Crystal; Symmetry; Case; Theory; Remark; Formation energy for EF in the middle of the band gap [eV]
Bi2TeS2; R3m, no. 160; lead at the bismuth position (Pb_Bi), 3a site at x = 0, y = 0, z = 0.21, growth conditions giving the lowest defect formation energy; r2SCAN+rVV10 with HSE06 band edges; -; 0.27
CaMgSe2; R-3m, no. 166; lithium at the magnesium position (Li_Mg), at the defect's most favorable μ limit; r2SCAN with HSE06 band edges; further charges may be stable; -0.48
SrGa2Ge2O8; P21/c, no. 14; cobalt at the gallium position (Co_Ga), Wyckoff site 4e at 0.43, 0.08, 0.73, growth conditions giving the lowest defect formation energy; r2SCAN with HSE06 band edges; further charges may be stable; 0.74
LaZn3As3; Pnma, no. 62; lanthanum interstitial (La_i), at the defect's most favorable μ limit; r2SCAN with HSE06 band edges; further charges may be stable; 3.11
ordered In1.5Ga0.5O3; R-3, no. 148; tin at the indium position (Sn_In), at the defect's most favorable μ limit; r2SCAN with HSE06 band edges; -; -1.46
diamond cubic silicon; -; substitutional ruthenium atom (Ru_Si), at the defect's most favorable μ limit; r2SCAN with HSE06 band edges; further charges may be stable; 2.64
MgGa2Se2S2; R-3m, no. 166; nitrogen at the selenium position (N_Se), at the defect's most favorable μ limit; r2SCAN+rVV10 with HSE06 band edges; -; 1.99
triclinic CaSi2O5; -; chlorine at the oxygen position (Cl_O), Wyckoff 2i, x = 0.07, y = 0.2, z = 0.39, growth conditions giving the defect its lowest formation energy; r2SCAN with HSE06 band edges; -; 2.04
bismuth scandate; C2/c, no. 15; chlorine at the oxygen position (Cl_O), 8f (0.16, 0.46, 0.37), growth conditions giving the lowest defect formation energy; r2SCAN with HSE06 band edges; -; 1.63
defect chalcopyrite zinc thiogallate; I-4, no. 82; lithium at the zinc position (Li_Zn), at the defect's most favorable μ limit; r2SCAN with HSE06 band edges; further charges may be stable; 0.11
Ca5Si2O8(CO3); P21/c; O vacancy, site 4e at 0.03 0.15 0.62, in the growth that favours it most; r2SCAN with HSE06 band edges; further charges may be stable; 3.24
BaZn2O3; Immm, no. 71; oxygen vacancy defect (Vac_O), Wyckoff position 4j (0.5, 0, 0.21), chemical potential limit giving the lowest defect formation energy; r2SCAN with HSE06 band edges; further charges may be stable; -0.23